First-principles data

gaseous Ni(acac)Cl, acac: acetylacetonate by ωB97M-V//ωB97X-D3(BJ) (remark: the singlet is spin-contaminated, so the true gap may be twice this) => E(singlet) − E(triplet) 40.6 kJ mol⁻¹
reaction of water with Ge(GeH₃)₂(OH)-H (a cluster model for germanium) that breaks the Ge-H bond in aqueous solution, in neat water with 3 additional explicit waters, direct route without adduct formation by ωB97M-V/SMD//B3LYP-D4 (remark: this method missed its lab check; the change with temperature is unreliable; ωB97M-V's barriers for Ge and SiGe are far above those from measured etch rates) => Δ‡G at 80 °C (greatest increase from the reactants or any preceding local minimum) 170.3 kJ mol⁻¹, log10 of the reaction rate per bond in 1/s from the Eyring equation for pure water at 80 °C -12.3, Δ‡G at 160 °C (greatest increase from the reactants or any preceding local minimum) 184.2 kJ mol⁻¹, log10 of the reaction rate per bond in 1/s from the Eyring equation for pure water at 160 °C -9.3